{"compound": "hexagonal La2O3", "space_group": "P-3m1, No. 164", "system": "La-site Co, S = 5/2 center, net charge +1, symmetry ~C3v", "method": "DD-PBE0 on HSE06 geometries", "total spin-up minus spin-down population of the Co atoms [electrons]": 3.22, "total spin-up minus spin-down population of the La atoms [electrons]": 0.02, "total spin-up minus spin-down population of the O atoms [electrons]": 1.76}